Computed values

Mo2TmLiO8 (space group #13), no spin by DFT (r2SCAN) (remark: 4f levels left out) → theoretical Eg 3.3 eV
TbBi3Se6 (space group P21/m) by r2SCAN+rVV10 → D_calc 7.39 g cm⁻³, energy relative to the most stable decomposition products 21 meV/atom
Pt2LaSrP2 (space group #194) by DFT (r2SCAN) → E_f -1.4 eV atom⁻¹
Cu12AuO16P3 (space group #8) by DFT (r2SCAN) → D_calc 5.67 g cm⁻³, energy relative to the most stable decomposition products 178 meV/atom, cohesion energy 4.34 eV atom⁻¹
TaFeSe3 (space group #11) by r2SCAN+rVV10 → D_calc 7.19 g cm⁻³, energy relative to the most stable decomposition products 11 meV/atom, cohesion energy 4.98 eV atom⁻¹, electronic density of states at the Fermi level N(EF) 0.10 per eV per atom
Ca2TiPt7As3 (space group I-4m2) by DFT (r2SCAN) → volume per atom 18 Å3/atom
Al7MgLa2 (space group #115), (110)-oriented surface by DFT (r2SCAN) → surface energy γ 0.9 J/m2
magnesium orthotellurate (Mg3TeO6) (space group #148) by hybrid DFT (HSE06) → volume per atom 11 Å3/atom
Mn13Ge2 (space group #12) by DFT (r2SCAN) → max. atomic moment 3.70 μB, spontaneous magnetization 0.00 T, absolute spin polarisation at the Fermi level 0.00 %
MgAg2Te2 (space group #164) by r2SCAN+rVV10 → E_f -0.4 eV atom⁻¹
Ba7ScTa16O48 (space group Cm) by B3LYP → volume per atom 16 Å3/atom
Ca7Cu16MoS16 (space group C2/m) by DFT (r2SCAN) → theoretical Eg 0.3 eV